Simulation summary

wurtzite AlN, B-Li pair (B_Al–Li_Al), charge -1, spin 1/2, about C1 symmetry, nucleus: Al with 4 N at 1.87 to 1.95 Å, 1.95 Å from the atom with the most spin / DFT-HSE06 (remark: the isotropic part lacks core polarization) / ²⁷Al principal hyperfine constant Aii (smallest in magnitude): -24.5 MHz / intermediate-magnitude principal value of the ²⁷Al hyperfine tensor: -26.6 MHz / aluminum-27 A-tensor principal value with the largest magnitude: -27.2 MHz
alpha-Al2O3 in R-3c, interstitial Ni, charge +1, spin 1/2, about Ci symmetry, nucleus: Al with 6 O at 1.84 to 1.99 Å, 3.68 Å from the atom with the most spin, mean of 2 alike / DFT-HSE06 (remark: the isotropic part lacks core polarization) / ²⁷Al principal hyperfine constant Aii (smallest in magnitude): 2.84 MHz / intermediate-magnitude principal value of the ²⁷Al hyperfine tensor: 3.01 MHz / aluminum-27 A-tensor principal value with the largest magnitude: 4.79 MHz